Ba2InOsO6 (Fm-3m) was studied in r2SCAN + spin-orbit coupling, where its orbital contribution to the Os magnetic moment with spins oriented along the c axis equals -0.101 Bohr magnetons, its orbital contribution to the O magnetic moment with spins oriented along the c axis equals 0.009 Bohr magnetons, its orbital magnetic moment of osmium with spins along [110] equals -0.101 Bohr magnetons and its orbital magnetic moment of oxygen with spins along [110] equals 0.009 Bohr magnetons. Within r²SCAN, Li2CdGeO4 (Pmn21) is found to have a thermal pressure coefficient along the a axis at 300 K of 2.5 MPa/K, a b-axis thermal pressure coefficient at 300 K of 2.2 MPa/K and a thermal pressure coefficient along the c axis at 300 K of 2.1 MPa/K.